First-principles data

formula; case; theory; remark; core-level Ga 2p3/2 binding-energy shift (relative to the substrate's own line) [eV]
GaN(10-10) (clean surface); "surface Ga atom (bonded to 3 N, and to N of the adsorbate; level with the adsorbate-free surface's top heavy atom; Ga-N 1.91 to 1.96 Å, Ga-adsorbate N 2.03 Å) beside the adsorbed product of the step NH3 → NH2* + H* (NH3 dissociates at a bond to H), coverage 1.01 per nm²"; HSE06 ΔSCF on r2SCAN+rVV10 geometries; "its lab check passed, but had no case like this; the product may have lower forms"; 0.86
bare (010) β-Ga2O3; "surface Ga atom (bonded to 4 O, and to C of the adsorbate; 0.3 Å above the adsorbate-free surface's top heavy atom) beside reacted hexafluorobutadiene (split into F (on Ga) and C4F5 (on Ga and O)), coverage 0.73 per nm²"; PBEsol ΔSCF on r2SCAN+rVV10 geometries; "its lab check passed, but had no case like this; the surface is metastable, as it has a lower form; other products may be lower"; 0.39